| formula | case | theory | remark | favoured charge state q at E$_{F}$ = E$_{CBM}$ of β-Ga$_{2}$O$_{3}$ [e] |
|---|---|---|---|---|
| O vacancy with added N near the interface of amorphous SiO$_{2}$ on β-Ga$_{2}$O$_{3}$(-201) | 1.0 Å from interface 1 on the β-Ga$_{2}$O$_{3}$ side | HISS | one site in one model; shallow levels aren't counted; the passivant doesn't stay bonded at the defect; includes a wider rearrangement of the stack; probably a metastable form; a more oxidized form may be more stable; its depth differs with its charge | -1 |